Q: What does r2SCAN+rVV10 with HSE06 band edges give for the monoclinic MgWO4 (110)/cubic BaSnO3 (110) interface?
A: The valence band offset E_v(MgWO4) − E_v(BaSnO3) is -0.633 eV and the conduction band offset E_c(MgWO4) − E_c(BaSnO3) is 1.60 eV.

Q: What does r2SCAN+rVV10 with HSE06 band edges give for the tetragonal HfO2 (001)/tetragonal Bi2OS2 (001) interface?
A: The valence band offset E_v(HfO2) − E_v(Bi2OS2) is -3.28 eV and the conduction band offset E_c(HfO2) − E_c(Bi2OS2) is 2.08 eV.

Q: What does r2SCAN+rVV10 with HSE06 band edges give for the cubic Si (100)/tetragonal AlInAs2 (001) [zincblende (100)] interface?
A: The valence band offset E_v(Si) − E_v(AlInAs2) is 0.604 eV and the conduction band offset E_c(Si) − E_c(AlInAs2) is 0.322 eV.

Task: estimate the r2SCAN+rVV10 with HSE06 band edges result for the cubic GaAs (110)/hexagonal MoSe2 (0001) interface.
Answer: valence band offset E_v(GaAs) − E_v(MoSe2) 0.128 eV and conduction band offset E_c(GaAs) − E_c(MoSe2) 0.0321 eV

Q: What does r2SCAN+rVV10 with HSE06 band edges give for the monoclinic Y2SiO5 (20-1)/orthorhombic Ca3SiO (100) interface?
A: The valence band offset E_v(Y2SiO5) − E_v(Ca3SiO) is -5.62 eV and the conduction band offset E_c(Y2SiO5) − E_c(Ca3SiO) is 0.389 eV.

Task: estimate the r2SCAN+rVV10 with HSE06 band edges result for I-43d Sc4C3(100) on Cmc21 Si2N2O(110).
Answer: valence band offset E_v(Sc4C3) − E_v(Si2N2O) 4.08 eV and conduction band offset E_c(Sc4C3) − E_c(Si2N2O) -1.60 eV

Task: estimate the r2SCAN+rVV10 with HSE06 band edges result for the HfO2 (010) [Pbca]/pyroxene-type BiGaO3 (100) interface, lattice match 3.
Answer: valence band offset E_v(HfO2) − E_v(BiGaO3) -1.04 eV and conduction band offset E_c(HfO2) − E_c(BiGaO3) 2.03 eV

Task: estimate the r2SCAN+rVV10 with HSE06 band edges result for the tetragonal CdSnAs2 (110)/cuprite Cu2O (110) interface.
Answer: valence band offset E_v(CdSnAs2) − E_v(Cu2O) 0.818 eV and conduction band offset E_c(CdSnAs2) − E_c(Cu2O) -0.943 eV

Task: estimate the r2SCAN+rVV10 with HSE06 band edges result for the tetragonal PdSe (110)/tetragonal CuInSe2 (101) interface.
Answer: valence band offset E_v(PdSe) − E_v(CuInSe2) -0.104 eV and conduction band offset E_c(PdSe) − E_c(CuInSe2) 0.0630 eV

Task: estimate the r2SCAN+rVV10 with HSE06 band edges result for the orthorhombic Ag2SO4 (011)/cubic Ag3PO4 (110) interface.
Answer: valence band offset E_v(Ag2SO4) − E_v(Ag3PO4) -1.11 eV and conduction band offset E_c(Ag2SO4) − E_c(Ag3PO4) 0.283 eV

Q: What does r2SCAN+rVV10 with HSE06 band edges give for the orthorhombic RuGa2 (001)/cubic InP (111)B interface?
A: The valence band offset E_v(RuGa2) − E_v(InP) is 1.22 eV and the conduction band offset E_c(RuGa2) − E_c(InP) is 0.429 eV.

Q: What does r2SCAN+rVV10 with HSE06 band edges give for the α-AlAsO4 (0001)/hexagonal Na3P (0001) interface?
A: The valence band offset E_v(AlAsO4) − E_v(Na3P) is -5.05 eV and the conduction band offset E_c(AlAsO4) − E_c(Na3P) is 0.0253 eV.

Q: What does r2SCAN+rVV10 with HSE06 band edges give for the cubic SrO (100)/monoclinic AlNbO4 (20-1) interface, lattice match 2?
A: The valence band offset E_v(SrO) − E_v(AlNbO4) is 0.723 eV and the conduction band offset E_c(SrO) − E_c(AlNbO4) is 0.382 eV.

Q: What does r2SCAN+rVV10 with HSE06 band edges give for the tetragonal Ca4As2O (001)/rhombohedral Bi2Te3 (0001) interface?
A: The valence band offset E_v(Ca4As2O) − E_v(Bi2Te3) is 0.769 eV and the conduction band offset E_c(Ca4As2O) − E_c(Bi2Te3) is 2.37 eV.

Task: estimate the r2SCAN+rVV10 with HSE06 band edges result for the orthorhombic P2O5 (100)/rhombohedral Al2O3 (01-12) interface.
Answer: valence band offset E_v(P2O5) − E_v(Al2O3) -3.42 eV and conduction band offset E_c(P2O5) − E_c(Al2O3) -4.01 eV

Q: What does r2SCAN+rVV10 with HSE06 band edges give for the antifluorite Mg2Si (111)/cubic Ge (110) interface, lattice match 2?
A: The valence band offset E_v(Mg2Si) − E_v(Ge) is -0.740 eV and the conduction band offset E_c(Mg2Si) − E_c(Ge) is -0.874 eV.

Q: What does r2SCAN+rVV10 with HSE06 band edges give for the orthorhombic BaGeO3 (001)/hexagonal WSe2 (0001) interface?
A: The valence band offset E_v(BaGeO3) − E_v(WSe2) is -1.77 eV and the conduction band offset E_c(BaGeO3) − E_c(WSe2) is 2.32 eV.

Task: estimate the r2SCAN+rVV10 with HSE06 band edges result for the hexagonal K3Sb (0001)/cuprite Cu2O (111) interface.
Answer: valence band offset E_v(K3Sb) − E_v(Cu2O) 0.141 eV and conduction band offset E_c(K3Sb) − E_c(Cu2O) -0.943 eV

Q: What does r2SCAN+rVV10 with HSE06 band edges give for I4/m CsAgO(110) on P63/mmc MoTe2(0001)?
A: The valence band offset E_v(CsAgO) − E_v(MoTe2) is 0.199 eV and the conduction band offset E_c(CsAgO) − E_c(MoTe2) is 1.72 eV.

Q: What does r2SCAN+rVV10 with HSE06 band edges give for Im-3 IrAs3(110) on Fm-3m NaBr(110), fit 2?
A: The valence band offset E_v(IrAs3) − E_v(NaBr) is 3.92 eV and the conduction band offset E_c(IrAs3) − E_c(NaBr) is -0.688 eV.

Q: What does r2SCAN+rVV10 with HSE06 band edges give for the rhombohedral GeSb2Te4 (0001)/ferroelectric orthorhombic HfO2 (100) interface?
A: The valence band offset E_v(GeSb2Te4) − E_v(HfO2) is 3.83 eV and the conduction band offset E_c(GeSb2Te4) − E_c(HfO2) is -1.98 eV.

Q: What does r2SCAN+rVV10 with HSE06 band edges give for the hexagonal BN (0001)/rhombohedral CaUO4 (01-12) interface?
A: The valence band offset E_v(BN) − E_v(CaUO4) is 1.62 eV and the conduction band offset E_c(BN) − E_c(CaUO4) is 3.55 eV.

Q: What does r2SCAN+rVV10 with HSE06 band edges give for the tetragonal Si3Ge (210) [diamond structure (310)]/orthorhombic Sr2Sn (001) interface?
A: The valence band offset E_v(Si3Ge) − E_v(Sr2Sn) is -0.00142 eV and the conduction band offset E_c(Si3Ge) − E_c(Sr2Sn) is 0.296 eV.

Q: What does r2SCAN+rVV10 with HSE06 band edges give for the cubic GeTe (110)/cubic Ge (110) interface, lattice match 2?
A: The valence band offset E_v(GeTe) − E_v(Ge) is 0.0986 eV and the conduction band offset E_c(GeTe) − E_c(Ge) is -0.291 eV.